Relaxed structures from a DFT study of CoCp2 adsorbed on Co/Si-terminated CoSi(100) precovered with 14.1 Si per nm²

They can include metastable forms and reference structures, such as a clean host or a free molecule. Learned potentials proposed many of the starting structures, and made any amorphous part.

A slab (C10Co65H10Si86), relaxed in rev-vdW-DF2 with the first 64 atoms held:
171
Lattice="12.4992 0 0 0 12.4992 0 0 0 30" pbc="T T F"
Co 0 2.219 6
Co 6.25 2.219 6
Co 3.125 5.344 6
Co 9.374 5.344 6
Co 0 8.469 6
Co 6.25 8.469 6
Co 3.125 11.594 6
Co 9.374 11.594 6
Si 0.983 0 6.055
Si 7.232 0 6.055
Si 4.107 3.125 6.055
Si 10.357 3.125 6.055
Si 0.983 6.25 6.055
Si 7.232 6.25 6.055
Si 4.107 9.374 6.055
Si 10.357 9.374 6.055
Si 4.687 0.58 6.874
Si 10.937 0.58 6.874
Co 2.468 1.562 6.929
Co 8.718 1.562 6.929
Si 1.562 3.704 6.874
Si 7.812 3.704 6.874
Co 5.593 4.687 6.929
Co 11.842 4.687 6.929
Si 4.687 6.829 6.874
Si 10.937 6.829 6.874
Co 2.468 7.812 6.929
Co 8.718 7.812 6.929
Si 1.562 9.954 6.874
Si 7.812 9.954 6.874
Co 5.593 10.937 6.929
Co 11.842 10.937 6.929
Co 4.687 2.468 8.21
Co 10.937 2.468 8.21
Co 1.562 5.593 8.21
Co 7.812 5.593 8.21
Co 4.687 8.718 8.21
Co 10.937 8.718 8.21
Co 1.562 11.842 8.21
Co 7.812 11.842 8.21
Si 0.58 1.562 8.264
Si 6.829 1.562 8.264
Si 3.704 4.687 8.264
Si 9.954 4.687 8.264
Si 0.58 7.812 8.264
Si 6.829 7.812 8.264
Si 3.704 10.937 8.264
Si 9.954 10.937 8.264
Co 5.344 0 9.139
Co 11.594 0 9.139
Si 3.125 0.983 9.084
Si 9.374 0.983 9.084
Co 2.219 3.125 9.139
Co 8.469 3.125 9.139
Si 0 4.107 9.084
Si 6.25 4.107 9.084
Co 5.344 6.25 9.139
Co 11.594 6.25 9.139
Si 3.125 7.232 9.084
Si 9.374 7.232 9.084
Co 2.219 9.374 9.139
Co 8.469 9.374 9.139
Si 0 10.357 9.084
Si 6.25 10.357 9.084
Co 0.02 2.211 10.421
Co 6.256 2.224 10.414
Co 3.106 5.331 10.424
Co 9.392 5.351 10.434
Co 0.01 8.469 10.419
Co 6.249 8.464 10.418
Co 3.117 11.581 10.434
Co 9.385 11.594 10.442
Si 4.106 3.124 10.463
Si 10.375 3.148 10.478
Si 0.961 6.236 10.501
Si 7.247 6.259 10.486
Si 4.104 9.376 10.482
Si 10.362 9.401 10.485
Si 0.97 12.477 10.508
Si 7.25 12.493 10.491
Si 4.7 0.586 11.267
Si 10.951 0.563 11.31
Co 2.47 1.541 11.338
Co 8.731 1.576 11.315
Si 1.555 3.68 11.301
Si 7.838 3.749 11.257
Co 5.602 4.708 11.326
Si 4.685 6.816 11.268
Si 10.94 6.822 11.307
Co 2.457 7.78 11.338
Co 8.705 7.834 11.327
Si 1.57 9.925 11.306
Si 7.808 9.993 11.285
Co 5.599 10.949 11.331
Co 11.842 4.696 11.405
Co 11.84 10.943 11.413
Co 10.967 2.448 12.575
Co 4.711 2.464 12.608
Si 3.685 4.684 12.635
Co 4.682 8.635 12.596
Co 10.954 8.704 12.579
Si 6.851 1.598 12.664
Co 1.535 5.517 12.694
Co 7.861 5.64 12.693
Si 0.577 7.839 12.741
Si 6.804 7.828 12.723
Si 3.722 10.94 12.725
Co 1.543 11.75 12.703
Co 7.865 11.888 12.74
Si 0.589 1.584 12.751
Si 10.01 4.696 12.869
Si 10.004 10.939 12.882
Si 3.114 0.819 13.418
Si 6.323 4 13.402
Co 5.372 0.062 13.55
Si 9.398 1.012 13.48
Co 8.429 3.135 13.455
Si 3.129 7.084 13.472
Si 9.374 7.27 13.481
Co 8.382 9.391 13.48
Si 6.233 10.287 13.481
Co 2.319 3.034 13.565
Si 12.492 3.91 13.632
Co 2.318 9.266 13.573
Si 0 10.169 13.64
Co 11.587 0.039 13.745
Co 11.561 6.294 13.713
Co 5.309 6.144 13.775
Si 4.322 4.114 14.937
Si 1.043 6.135 14.891
Si 4.375 9.669 14.904
Si 1.122 12.421 14.909
Si 7.133 0.138 15.014
Si 4.797 1.692 15.022
Si 7.269 6.328 14.953
Si 8.548 4.391 15.309
Si 8.462 10.69 15.298
Si 10.85 1.296 15.612
Si 8.537 2.006 15.618
Si 1.81 3.941 15.629
Si 10.846 7.574 15.592
Si 8.527 8.269 15.632
Si 1.878 10.22 15.647
Si 2.485 1.676 15.724
Si 10.736 5.243 15.713
Si 4.676 7.341 15.66
Si 2.337 7.892 15.69
Si 10.688 11.475 15.717
Si 12.039 3.341 16.027
Si 12.058 9.614 16.01
C 5.07 6.995 17.594
H 7.3 6.523 17.91
C 6.271 6.171 17.98
H 5.097 8.022 17.995
H 6.574 3.931 18.084
C 5.902 4.788 18.101
C 4.479 4.76 18.282
C 4.039 6.125 18.275
H 3.862 3.876 18.436
H 3.003 6.43 18.432
Co 5.372 5.747 19.744
H 7.819 6.296 20.978
H 5.886 8.204 21.026
C 6.763 6.13 21.177
C 5.742 7.14 21.193
C 4.502 6.478 21.438
H 6.673 3.909 21.522
C 6.157 4.864 21.471
H 3.523 6.95 21.474
C 4.761 5.075 21.622
H 4.012 4.312 21.813

A slab (C10Co65H10Si86), relaxed in rev-vdW-DF2 with the first 64 atoms held:
171
Lattice="12.4992 0 0 0 12.4992 0 0 0 30" pbc="T T F"
Co 0 2.219 6
Co 6.25 2.219 6
Co 3.125 5.344 6
Co 9.374 5.344 6
Co 0 8.469 6
Co 6.25 8.469 6
Co 3.125 11.594 6
Co 9.374 11.594 6
Si 0.983 0 6.055
Si 7.232 0 6.055
Si 4.107 3.125 6.055
Si 10.357 3.125 6.055
Si 0.983 6.25 6.055
Si 7.232 6.25 6.055
Si 4.107 9.374 6.055
Si 10.357 9.374 6.055
Si 4.687 0.58 6.874
Si 10.937 0.58 6.874
Co 2.468 1.562 6.929
Co 8.718 1.562 6.929
Si 1.562 3.704 6.874
Si 7.812 3.704 6.874
Co 5.593 4.687 6.929
Co 11.842 4.687 6.929
Si 4.687 6.829 6.874
Si 10.937 6.829 6.874
Co 2.468 7.812 6.929
Co 8.718 7.812 6.929
Si 1.562 9.954 6.874
Si 7.812 9.954 6.874
Co 5.593 10.937 6.929
Co 11.842 10.937 6.929
Co 4.687 2.468 8.21
Co 10.937 2.468 8.21
Co 1.562 5.593 8.21
Co 7.812 5.593 8.21
Co 4.687 8.718 8.21
Co 10.937 8.718 8.21
Co 1.562 11.842 8.21
Co 7.812 11.842 8.21
Si 0.58 1.562 8.264
Si 6.829 1.562 8.264
Si 3.704 4.687 8.264
Si 9.954 4.687 8.264
Si 0.58 7.812 8.264
Si 6.829 7.812 8.264
Si 3.704 10.937 8.264
Si 9.954 10.937 8.264
Co 5.344 0 9.139
Co 11.594 0 9.139
Si 3.125 0.983 9.084
Si 9.374 0.983 9.084
Co 2.219 3.125 9.139
Co 8.469 3.125 9.139
Si 0 4.107 9.084
Si 6.25 4.107 9.084
Co 5.344 6.25 9.139
Co 11.594 6.25 9.139
Si 3.125 7.232 9.084
Si 9.374 7.232 9.084
Co 2.219 9.374 9.139
Co 8.469 9.374 9.139
Si 0 10.357 9.084
Si 6.25 10.357 9.084
Co 0.009 2.209 10.427
Co 6.245 2.209 10.427
Co 3.118 5.332 10.428
Co 9.383 5.342 10.438
Co 0.019 8.465 10.425
Co 6.257 8.463 10.422
Co 3.108 11.588 10.432
Co 9.389 11.594 10.444
Si 4.104 3.116 10.473
Si 10.367 3.141 10.481
Si 0.972 6.249 10.484
Si 7.252 6.247 10.488
Si 4.108 9.369 10.464
Si 10.371 9.397 10.487
Si 0.96 12.488 10.508
Si 7.252 12.496 10.489
Si 4.687 0.574 11.274
Si 10.944 0.573 11.316
Co 8.73 1.58 11.328
Si 1.549 3.694 11.289
Si 7.822 3.743 11.269
Co 5.603 4.694 11.329
Si 4.697 6.819 11.268
Si 10.943 6.822 11.3
Co 2.469 7.81 11.334
Co 8.731 7.824 11.326
Si 1.556 9.94 11.3
Si 7.833 9.994 11.27
Co 5.601 10.946 11.323
Co 2.453 1.558 11.353
Co 11.84 4.705 11.373
Co 11.835 10.945 11.415
Co 4.683 2.395 12.65
Co 10.954 2.471 12.618
Co 4.707 8.645 12.616
Co 10.966 8.687 12.595
Si 3.687 10.919 12.64
Si 6.826 1.564 12.683
Si 3.689 4.671 12.654
Co 1.541 5.546 12.655
Co 7.861 5.635 12.736
Si 6.841 7.811 12.683
Co 1.523 11.762 12.704
Co 7.847 11.885 12.732
Si 0.566 1.595 12.761
Si 9.996 4.683 12.841
Si 0.588 7.844 12.751
Si 10.001 10.941 12.884
Si 3.064 0.829 13.441
Si 6.283 3.987 13.422
Si 3.081 7.077 13.425
Si 6.293 10.227 13.407
Si 9.372 1.01 13.494
Co 8.393 3.126 13.473
Si 12.479 3.988 13.545
Si 9.395 7.25 13.495
Co 8.408 9.373 13.475
Co 2.258 3.066 13.593
Co 2.331 9.297 13.59
Si 12.488 10.176 13.636
Co 11.568 0.055 13.731
Co 5.328 6.206 13.681
Co 11.594 6.245 13.737
Co 5.313 12.429 13.692
Si 1.117 6.175 14.908
Si 1.083 12.436 14.927
Si 7.202 0.102 15.002
Si 4.761 1.72 15.039
Si 4.309 4.181 14.994
Si 7.208 6.356 15.002
Si 4.743 8.009 15
Si 4.311 10.455 14.981
Si 8.496 4.402 15.312
Si 8.487 10.642 15.32
Si 10.859 1.316 15.579
Si 8.526 2.001 15.646
Si 1.596 3.909 15.635
Si 10.859 7.491 15.629
Si 8.549 8.241 15.639
Si 2.446 1.703 15.728
Si 10.734 5.151 15.681
Si 2.456 7.949 15.741
Si 1.775 10.214 15.655
Si 10.68 11.488 15.709
Si 11.996 9.587 15.989
Si 11.957 3.281 16.441
C 11.951 3.084 18.42
H 12.326 4.044 18.808
H 1.314 1.821 18.892
C 0.226 1.885 18.906
C 11.859 0.745 18.962
C 10.516 1.25 19.011
C 10.613 2.68 18.983
H 9.751 3.345 19.03
H 12.157 12.198 18.993
H 9.605 0.66 19.084
Co 11.571 1.866 20.57
H 1.448 1.715 22.033
H 0.122 4.084 21.957
C 0.373 1.849 22.131
C 12.176 3.101 22.082
C 10.781 2.805 22.193
H 9.971 3.529 22.151
C 11.916 0.799 22.34
C 10.626 1.387 22.372
H 12.142 12.238 22.415
H 9.681 0.861 22.478

A slab (C10Co65H10Si86, net moment 0.3 μB), relaxed in rev-vdW-DF2 with the first 64 atoms held:
171
Lattice="12.4992 0 0 0 12.4992 0 0 0 30" pbc="T T F"
Co 0 2.219 6
Co 6.25 2.219 6
Co 3.125 5.344 6
Co 9.374 5.344 6
Co 0 8.469 6
Co 6.25 8.469 6
Co 3.125 11.594 6
Co 9.374 11.594 6
Si 0.983 0 6.055
Si 7.232 0 6.055
Si 4.107 3.125 6.055
Si 10.357 3.125 6.055
Si 0.983 6.25 6.055
Si 7.232 6.25 6.055
Si 4.107 9.374 6.055
Si 10.357 9.374 6.055
Si 4.687 0.58 6.874
Si 10.937 0.58 6.874
Co 2.468 1.562 6.929
Co 8.718 1.562 6.929
Si 1.562 3.704 6.874
Si 7.812 3.704 6.874
Co 5.593 4.687 6.929
Co 11.842 4.687 6.929
Si 4.687 6.829 6.874
Si 10.937 6.829 6.874
Co 2.468 7.812 6.929
Co 8.718 7.812 6.929
Si 1.562 9.954 6.874
Si 7.812 9.954 6.874
Co 5.593 10.937 6.929
Co 11.842 10.937 6.929
Co 4.687 2.468 8.21
Co 10.937 2.468 8.21
Co 1.562 5.593 8.21
Co 7.812 5.593 8.21
Co 4.687 8.718 8.21
Co 10.937 8.718 8.21
Co 1.562 11.842 8.21
Co 7.812 11.842 8.21
Si 0.58 1.562 8.264
Si 6.829 1.562 8.264
Si 3.704 4.687 8.264
Si 9.954 4.687 8.264
Si 0.58 7.812 8.264
Si 6.829 7.812 8.264
Si 3.704 10.937 8.264
Si 9.954 10.937 8.264
Co 5.344 0 9.139
Co 11.594 0 9.139
Si 3.125 0.983 9.084
Si 9.374 0.983 9.084
Co 2.219 3.125 9.139
Co 8.469 3.125 9.139
Si 0 4.107 9.084
Si 6.25 4.107 9.084
Co 5.344 6.25 9.139
Co 11.594 6.25 9.139
Si 3.125 7.232 9.084
Si 9.374 7.232 9.084
Co 2.219 9.374 9.139
Co 8.469 9.374 9.139
Si 0 10.357 9.084
Si 6.25 10.357 9.084
Co 0.017 2.215 10.426
Co 6.253 2.214 10.42
Co 3.107 5.333 10.432
Co 9.387 5.346 10.444
Co 0.02 8.464 10.425
Co 6.25 8.462 10.422
Co 3.106 11.581 10.431
Co 9.39 11.597 10.443
Si 4.104 3.117 10.465
Si 10.372 3.15 10.48
Si 0.961 6.237 10.507
Si 7.251 6.247 10.487
Si 4.104 9.364 10.469
Si 10.373 9.399 10.479
Si 0.961 12.487 10.506
Si 7.252 12.498 10.483
Si 4.689 0.567 11.265
Si 10.948 0.573 11.311
Co 2.46 1.551 11.343
Co 8.727 1.583 11.319
Si 1.552 3.688 11.305
Si 7.829 3.75 11.267
Co 5.6 4.695 11.323
Si 4.689 6.818 11.269
Si 10.947 6.821 11.311
Co 2.462 7.802 11.346
Co 8.726 7.829 11.322
Si 1.553 9.938 11.305
Si 7.83 9.995 11.265
Co 5.601 10.943 11.322
Co 11.838 4.7 11.409
Co 11.839 10.95 11.408
Co 4.703 2.39 12.616
Co 10.957 2.46 12.585
Si 3.684 4.668 12.643
Co 4.704 8.636 12.63
Co 10.96 8.709 12.581
Si 3.684 10.922 12.639
Si 6.837 1.564 12.671
Co 1.517 5.513 12.71
Co 7.852 5.643 12.74
Si 6.837 7.812 12.679
Co 1.518 11.763 12.71
Co 7.855 11.889 12.723
Si 0.577 1.607 12.758
Si 0.579 7.855 12.759
Si 10.003 4.695 12.871
Si 10.007 10.944 12.868
Si 3.071 0.825 13.434
Si 6.286 3.981 13.406
Si 3.067 7.071 13.437
Si 6.294 10.233 13.405
Si 9.387 1.014 13.483
Co 8.4 3.133 13.471
Si 9.39 7.267 13.489
Co 8.408 9.378 13.465
Co 2.329 3.052 13.592
Co 2.332 9.302 13.598
Co 11.57 0.054 13.747
Si 12.47 3.93 13.663
Co 5.312 6.181 13.69
Co 11.567 6.301 13.743
Si 12.476 10.18 13.659
Co 5.316 12.444 13.671
Si 1.085 6.195 14.928
Si 1.094 12.446 14.927
Si 7.203 0.12 14.978
Si 4.759 1.762 14.99
Si 4.317 4.216 14.989
Si 7.198 6.371 15.003
Si 4.744 7.977 15.015
Si 4.333 10.428 14.962
Si 8.488 4.418 15.306
Si 8.501 10.67 15.286
Si 10.84 1.316 15.619
Si 8.525 2.014 15.632
Si 1.778 3.973 15.645
Si 10.839 7.558 15.626
Si 8.528 8.273 15.639
Si 2.465 1.706 15.741
Si 10.696 5.233 15.708
Si 2.453 7.947 15.749
Si 1.786 10.221 15.656
Si 10.698 11.491 15.718
Si 12.017 3.354 16.076
Si 12.017 9.603 16.054
H 4.372 12.361 17.512
C 5.357 0.167 17.862
H 6.483 10.72 17.929
C 6.474 11.797 18.084
C 5.754 1.495 18.212
H 5.122 2.379 18.169
C 7.556 0.087 18.585
C 7.114 1.445 18.657
H 8.544 12.219 18.855
H 7.701 2.29 19.011
Co 5.923 0.233 19.836
H 3.258 12.1 20.502
H 5.17 10.22 20.865
C 4.243 12.266 20.93
C 5.256 11.273 21.12
H 4.265 1.982 21.301
C 4.777 1.024 21.351
C 6.412 11.916 21.666
C 6.117 0.808 21.805
H 7.358 11.436 21.899
H 6.799 1.573 22.166

A slab (C10Co65H10Si86), relaxed in rev-vdW-DF2 with the first 64 atoms held:
171
Lattice="12.4992 0 0 0 12.4992 0 0 0 30" pbc="T T F"
Co 0 2.219 6
Co 6.25 2.219 6
Co 3.125 5.344 6
Co 9.374 5.344 6
Co 0 8.469 6
Co 6.25 8.469 6
Co 3.125 11.594 6
Co 9.374 11.594 6
Si 0.983 0 6.055
Si 7.232 0 6.055
Si 4.107 3.125 6.055
Si 10.357 3.125 6.055
Si 0.983 6.25 6.055
Si 7.232 6.25 6.055
Si 4.107 9.374 6.055
Si 10.357 9.374 6.055
Si 4.687 0.58 6.874
Si 10.937 0.58 6.874
Co 2.468 1.562 6.929
Co 8.718 1.562 6.929
Si 1.562 3.704 6.874
Si 7.812 3.704 6.874
Co 5.593 4.687 6.929
Co 11.842 4.687 6.929
Si 4.687 6.829 6.874
Si 10.937 6.829 6.874
Co 2.468 7.812 6.929
Co 8.718 7.812 6.929
Si 1.562 9.954 6.874
Si 7.812 9.954 6.874
Co 5.593 10.937 6.929
Co 11.842 10.937 6.929
Co 4.687 2.468 8.21
Co 10.937 2.468 8.21
Co 1.562 5.593 8.21
Co 7.812 5.593 8.21
Co 4.687 8.718 8.21
Co 10.937 8.718 8.21
Co 1.562 11.842 8.21
Co 7.812 11.842 8.21
Si 0.58 1.562 8.264
Si 6.829 1.562 8.264
Si 3.704 4.687 8.264
Si 9.954 4.687 8.264
Si 0.58 7.812 8.264
Si 6.829 7.812 8.264
Si 3.704 10.937 8.264
Si 9.954 10.937 8.264
Co 5.344 0 9.139
Co 11.594 0 9.139
Si 3.125 0.983 9.084
Si 9.374 0.983 9.084
Co 2.219 3.125 9.139
Co 8.469 3.125 9.139
Si 0 4.107 9.084
Si 6.25 4.107 9.084
Co 5.344 6.25 9.139
Co 11.594 6.25 9.139
Si 3.125 7.232 9.084
Si 9.374 7.232 9.084
Co 2.219 9.374 9.139
Co 8.469 9.374 9.139
Si 0 10.357 9.084
Si 6.25 10.357 9.084
Co 0.01 2.208 10.427
Co 6.245 2.209 10.428
Co 3.119 5.332 10.428
Co 9.382 5.342 10.438
Co 0.019 8.465 10.425
Co 6.257 8.463 10.422
Co 3.108 11.588 10.432
Co 9.389 11.594 10.444
Si 4.104 3.116 10.474
Si 10.367 3.141 10.48
Si 0.973 6.249 10.483
Si 7.252 6.247 10.488
Si 4.109 9.368 10.464
Si 10.371 9.397 10.487
Si 0.96 12.488 10.508
Si 7.251 12.496 10.489
Si 4.687 0.574 11.274
Si 10.943 0.573 11.316
Co 8.729 1.58 11.328
Si 1.55 3.693 11.289
Si 7.821 3.743 11.269
Co 5.603 4.693 11.329
Si 4.697 6.819 11.268
Si 10.943 6.821 11.3
Co 2.47 7.81 11.333
Co 8.731 7.824 11.327
Si 1.556 9.94 11.299
Si 7.834 9.994 11.271
Co 5.601 10.946 11.323
Co 2.453 1.558 11.355
Co 11.84 4.704 11.369
Co 11.835 10.946 11.418
Co 10.952 2.469 12.615
Co 4.708 8.646 12.616
Co 10.966 8.686 12.595
Si 3.687 10.92 12.639
Si 6.826 1.564 12.684
Co 4.682 2.394 12.652
Si 3.689 4.67 12.655
Co 1.543 5.545 12.652
Co 7.862 5.635 12.738
Si 0.589 7.843 12.749
Si 6.842 7.811 12.684
Co 1.523 11.762 12.704
Co 7.847 11.886 12.732
Si 0.564 1.593 12.764
Si 9.997 4.682 12.839
Si 10.001 10.943 12.885
Si 3.063 0.829 13.444
Si 6.283 3.986 13.422
Si 3.082 7.076 13.425
Si 6.294 10.228 13.406
Si 9.373 1.01 13.497
Co 8.393 3.126 13.473
Si 12.48 3.988 13.539
Si 9.396 7.251 13.496
Co 8.408 9.375 13.477
Co 2.256 3.067 13.596
Co 2.332 9.296 13.589
Si 12.491 10.176 13.631
Co 11.565 0.054 13.741
Co 5.329 6.205 13.68
Co 11.598 6.242 13.729
Co 5.312 12.428 13.693
Si 1.119 6.17 14.907
Si 1.083 12.433 14.927
Si 7.202 0.1 15.003
Si 4.759 1.719 15.041
Si 4.31 4.18 14.995
Si 7.207 6.357 15.003
Si 4.743 8.005 15.001
Si 4.312 10.45 14.977
Si 8.494 4.403 15.31
Si 8.491 10.644 15.323
Si 10.855 1.32 15.587
Si 8.52 2.001 15.647
Si 1.595 3.906 15.642
Si 10.86 7.485 15.622
Si 8.55 8.24 15.641
Si 2.446 1.701 15.731
Si 10.734 5.148 15.669
Si 2.456 7.945 15.742
Si 1.776 10.21 15.652
Si 10.683 11.492 15.733
Si 11.996 9.582 15.973
Si 11.95 3.286 16.444
C 11.869 3.221 18.427
H 12.482 2.361 18.738
H 9.807 2.324 18.902
C 10.458 3.197 18.955
C 9.977 4.54 19.099
C 12.278 4.527 19.059
H 0.809 4.882 19.103
H 8.939 4.855 19.179
C 11.135 5.386 19.163
H 11.139 6.466 19.299
Co 11.117 4.082 20.653
H 0.173 2.085 21.896
H 9.965 1.921 22.01
C 11.984 2.905 22.082
C 10.559 2.821 22.152
H 0.836 4.697 22.236
C 12.33 4.283 22.271
C 10.036 4.128 22.444
C 11.129 5.029 22.523
H 8.985 4.381 22.55
H 11.071 6.099 22.7
